| formula | symmetry | system | theory | remark | result |
|---|---|---|---|---|---|
| clean (100)-oriented MgO surface | - | surface Mg atom (bonded to 5 O, and to Cl of the adsorbate; 0.1 Å above the adsorbate-free surface's top heavy atom) beside intact adsorbed AlMe2Cl, adsorbed at a surface density of 0.71 × 10¹⁴ per cm² | r2SCAN ΔSCF on r2SCAN+rVV10 geometries | its lab check passed, but had no case like this | Mg 2p3/2 chemical shift referenced to the substrate's own Mg 2p3/2 line 0.64 eV; Mg 2p3/2 BE shift from the substrate line (initial-state part only) 0.48 eV; relaxation contribution to the Mg 2p3/2 chemical shift with respect to the substrate peak 0.16 eV |
| gas-phase ion-pair formation e⁻ + Hacac → CH3C(OH)CHCO⁺ + CH3⁻ + e⁻ | - | parent molecule: acetylacetone (enol) | PBE0-D3(BJ)//ωB97X-D3(BJ) | not checked against measurements | thermodynamic energy threshold E_thr at 0 K 10.11 eV |
| clean (0001) surface of ruthenium | - | F atom (bonded to 3 Ru of the surface) of the adsorbed product of the step WF6 → WF5* + F*, adsorbed at a surface density of 0.99 × 10¹⁴ per cm² | RPBE ΔSCF on r2SCAN+rVV10 geometries | not checked against measurements; the product may have lower forms | chemical shift of the fluorine 1s binding energy relative to fluorine bonded to tungsten in WF₆ vapour, corrected by adding the work function of the adsorbate-free surface -5.12 eV |
| antipolar orthorhombic (Pbca) HfO2 with Y on 12.5% of the cation sites, Si on 6.25% of the cation sites and compensating vacancies on 3.12% of the O sites | - | stress-free, one quasi-random Hf26Y4Si2O62 cell | DFT (LDA) | not checked against measurements | smallest pseudocubic lattice constant 4.983 Å; intermediate pseudocubic lattice constant 5.009 Å; maximum pseudocubic lattice parameter 5.210 Å |
| interstitial hydrogen in amorphous indium zinc oxide (In:Zn = 1:1) | - | +1 charge state, OH with O bonded to Zn (2.04 Å) and In×2 (2.21/2.25 Å), d(H···O) = 1.6 Å to the next O | DFT-r2SCAN | a learned potential made the glass; this method's wavenumbers just missed their lab check | harmonic O-H stretching frequency 2885 cm^-1; d_O-H 1.008 Å; Bader charge of the hydrogen atom 0.61 e |
| antipolar o-ZrO₂ (Pbca) with Ti substituted at 6.25% of the cation sites | - | epitaxially strained to the (111) plane of the polar phase at +1% biaxial strain, in its own lowest-energy orientation, single Zr₃₀Ti₂O₆₄ SQS | r2SCAN+rVV10 | - | ECN(Ti) 6.2; mean bond length around Ti 2.049 Å; ECN(Zr) 6.8; mean bond length around Zr 2.156 Å; ECN(O) 3.4; mean bond length around O 2.146 Å |
| surface reaction MoO(C₆H₆)_ads → MoO_ads + C₆H₆_ads over Mo(111) | - | - | r2SCAN+rVV10//rev-vdW-DF2 | the same calculation in rev-vdW-DF2 missed its lab check; no saddle, as the path falls straight to the products | energy barrier of the proposed pathway from the adsorbed reactant 0.67 eV |
| O-deficient Al-doped monoclinic HfO₂ (P21/c), 6.25% of cations replaced by Al, 1.56% of O sites vacant to balance the dopant and 3.12% more vacant and uncompensated | - | no applied stress, one SQS realization with cell contents Hf₃₀Al₂O₆₁ | DFT-PBEsol | not checked against measurements | one third of the trace of the static dielectric tensor at fixed strain 18.0; mean optical dielectric constant 5.23; smallest principal component of the clamped static dielectric tensor 15.0; intermediate principal low-frequency dielectric constant at constant strain, ionic plus electronic 18.5; largest principal static relative permittivity ε^S 20.5 |
| InGaZnO₄ (amorphous, low density, 4.75 g/cm³) | - | Zn atom (bonded to 5 O; to 4 O without the defect; 2.54 Å from the defect) at interstitial H (charge -1; as a hydroxyl; nearest metals Zn at 2.5 Å, Zn at 2.5 Å, Zn at 3.2 Å, Ga at 3.6 Å and In at 3.6 Å) | LAK on r2SCAN geometries | such values missed their lab check; a learned potential made the glass; metals trap two of the electrons, and in HSE06 such forms are almost never as stable as charge +1 | C_Q(⁶⁷Zn) -9.8 MHz |
| amorphous indium zinc oxide with an atomic In:Zn ratio of 1:5 | - | O atom (bonded to 1 In and 3 Zn; 3.26 Å from the defect) at an O vacancy (charge +2; the missing O was bonded to 2 In and 2 Zn; nearest metals In at 1.8 Å, Zn at 2.2 Å, Zn at 2.5 Å, In at 2.9 Å and Zn at 3.2 Å) | DFT-r2SCAN | such values missed their lab check; a learned potential made the glass | NQCC C_Q for ¹⁷O 3.47 MHz; quadrupole asymmetry parameter η 0.51 |
| CH₃CH₂CH₃* → CH₃CH₂CH₂* + H* on the Mo/Si-terminated (110) surface of tetragonal MoSi₂ | - | - | r2SCAN+rVV10//rev-vdW-DF2 | the same calculation in rev-vdW-DF2 missed its lab check | energy barrier for the surface reaction from the adsorbed initial state 1.09 eV; energy of the activated complex relative to the reactant in the gas phase 0.57 eV |
| rutile TiO₂/GeO₂ (101) superlattice | - | layers alternately 2 and 1 cation planes thick, unstressed cell, SG P21/c | HSE06 on r2SCAN+rVV10 geometries | not checked against measurements | calculated band gap E_g 3.6 eV |
| amorphous gallium zinc oxide with an atomic Ga:Zn ratio of 1:5 | - | O atom (bonded to 4 Zn; 3.70 Å from the defect) (the higher in coupling of 2 such) at interstitial H (charge -1; as a hydroxyl; nearest metals Zn at 2.3 Å, Zn at 2.4 Å, Ga at 2.5 Å, Zn at 2.5 Å and Zn at 2.6 Å) | DFT-r2SCAN | such values missed their lab check; a learned potential made the glass; it may ionize in a larger cell; metals trap two of the electrons, and in HSE06 such forms are almost never as stable as charge +1; includes a lasting rearrangement of the glass; the sign means little, as η is near 1 | NQCC C_Q for ¹⁷O -1.20 MHz; quadrupole asymmetry parameter η 0.96 |
| half-Heusler RuHfSb | - | relaxed using the r2SCAN functional | r2SCAN + Boltzmann transport with a constant mean free path | this method missed its lab check | weak-field ordinary Hall coefficient at 295 K 2.17 ×10⁻¹⁰ m³/C |
| CH₃NC* dissociation to CH₃N* + C* on C49-TiSi₂(021) (Si termination, a < c < b setting) | - | - | harmonic transition-state theory on rev-vdW-DF2 | this method missed its lab check on barriers | log10 k_fwd (s⁻¹) at 200 °C 5.3; log10 k_fwd (s⁻¹) at 300 °C 6.7; log10 k_fwd (s⁻¹) at 400 °C 7.7; log10 of the reverse rate constant in s⁻¹ at 300 °C, per site at unit coverages -3.5 |
| amorphous 4:2:3 indium-gallium-zinc oxide | - | In atom (bonded to 6 O at 2.08 to 2.37 Å), melt-quench model no. 3, without defects | DFT-r2SCAN | such values missed their lab check, which had only other elements; a learned potential made the glass | C_Q (e²qQ/h) of ¹¹⁵In -178 MHz; quadrupole asymmetry parameter η 0.34 |
| diffusion of the Si self-interstitial along the coincidence interface of C54 TiSi2(001) with two sheets of graphene | - | matched at 1:4 surface cells, rotated by 0.1°, graphene strained by -2.8% and -3.4%, with a the shortest axis and c the longest | rev-vdW-DF2 | the same calculation in r2SCAN missed its lab check; an idealized interface; may depend on the cell's width | [110] migration barrier 1.48 eV; in-plane migration barrier perpendicular to [110] 1.20 eV; minimum migration barrier over directions, relative to the bulk value 1.12 eV; migration barrier in the easiest direction minus the bulk's, plus the segregation energy -0.54 eV |
| W2N | I41/amd | randomly placed Cl atoms on N sites, 3.1 per 100 lattice sites, or 9% of the N sites, atoms at rest, averaged over directions | LDA + Kubo-Greenwood on PBEsol geometries | not checked against measurements; a cell changed shape, which a film might not allow | residual electrical resistivity 87.8 μΩ·cm; concentration-normalised residual resistivity of the defects 28 μΩ cm per % of sites |
| ferroelectric o-phase (Pca21) Hf₀.₅Zr₀.₅O₂ (111) layer between two grounded Ru (0001) contacts | - | 6 cation planes thick, ordered alloy, at +2% biaxial strain, hcp Ru strained to fit the film, abrupt single-domain model, polarization counted from cubic fluorite | PBEsol with a finer k-mesh on r2SCAN+rVV10 geometries | the same calculation in HSE06 missed its lab check | φ_Bn at the interface where P points from the electrode into the film 1.58 eV; electron barrier Φ_e at the interface with positive bound polarization charge 1.75 eV; hole barrier Φ_h at the interface with negative bound polarization charge 2.37 eV; hole injection barrier at the electrode to which the polarization points 2.21 eV |
| complex of one O₂ molecule with a free-standing hexagonal BN monolayer whose pore (one missing six-atom ring) is lined by 6 H atoms, one per rim atom | - | dissociated and chemisorbed | r2SCAN+rVV10 | bonds of the sheet break open; the molecule pulls one of the sheet's atoms from its place; one such state, which may not be the lowest | largest shift in position of a sheet atom 1.63 Å; total spin magnetic moment 0.00 Bohr magnetons |
| Ag–Bi pair (neutral atoms, isolated) | - | most stable electronic state found, E = 0 for the dissociated atoms | scalar-relativistic Hartree-Fock | not checked against measurements; lacks spin-orbit coupling, which matters here | pair potential V(r) at r = 2 Å 4.891 eV; pair potential V(r) at r = 2.2 Å 1.801 eV; pair potential V(r) at r = 2.4 Å 0.426 eV |
| an isolated pair of neutral Cr and In atoms | - | lowest electronic state found, spin-unrestricted | scalar-relativistic r2SCAN | - | ⟨S²⟩ at 0.6 Å 3.76; ⟨S²⟩ at 0.7 Å 0.77; ⟨S²⟩ at 0.8 Å 0.77; ⟨S²⟩ at 0.9 Å 0.77; ⟨S²⟩ at 1 Å 3.76; ⟨S²⟩ at 1.1 Å 3.76 |
| missing In atom with H added, near the boundary of amorphous Al₂O₃ on amorphous In₃GaZn₂O₈ | - | in the amorphous In₃GaZn₂O₈, 2.3 Å away from interface 1 | DFT-HSE06 | one site in one model; one charge is only metastable; the glass itself may hold the carrier; this method missed its lab check | 0/-1 trap level above the valence band edge of amorphous In₃GaZn₂O₈ 2.53 eV |
| CH₃N(C)CHCHN(CH₂)CH₂ dissociation into CH₂N(CH₂)CHCH and CH₃NC on the Ni-terminated (100) surface of δ-Ni₂Si (lattice axes b < a < c) | - | - | rev-vdW-DF2 | - | transition-state N–C bond length for the bond being broken 2.01 Å; magnitude of the TS imaginary frequency with the slab atoms held fixed 393 cm^-1; net atomic Bader charges summed over the adsorbate in the transition state -0.71 e; ΔE_ZPE‡ for the forward reaction -0.08 eV |